Computed values

Task: estimate the PBEsol+DMFT result for Mo substituting for Co in inverse Heusler Mn2CoGe (F-43m) (1 in 8).
Answer: largest screened d-shell local moment in the paramagnetic phase 2.760 Bohr magnetons and maximum short-time (τ = 0) d-shell moment 3.091 Bohr magnetons

Q: What does r2SCAN+SOC give for Hf2WAl2Ga (C2/m)?
A: The formation energy from the elements is -0.40 eV per atom.

Task: estimate the DFT (r2SCAN) result for a (001) film of BaMgS2 (about 9 Å thick (on the ordered crystal's own axes), with Sr for the outermost Ba).
Answer: electron affinity 1.87 eV

Task: estimate the rev-vdW-DF2 result for Al substituting for Cd in chalcopyrite CdSnAs2 (I-42d) (1 in 8) (remark: doubtful).
Answer: energy of substitution -0.42 eV

Q: What does HSE03 give for the (1 1 0) surface of AgInBi (F-43m) (9.6 Å thin film)?
A: The calculated band gap is 0.00 eV.

Task: estimate the PET-OMAD-S (machine-learned potential) result for the (010) surface of CsInBr3 (P-1) (22.5 Å film).
Answer: surface energy per unit area 0.11 J/m²

Task: estimate the DFT (r2SCAN) result for a V_Ti[0] center in TiSiGe (Fdd2) (36-atom supercell).
Answer: mean outward NN displacement Δr around the defect -0.040 Å and largest atomic shift in the host crystal 0.145 Å

Q: What does WC give for the (11-20) surface of alpha-Zr2N2S (7.2 Å thin film)?
A: The ionization potential is 4.14 eV.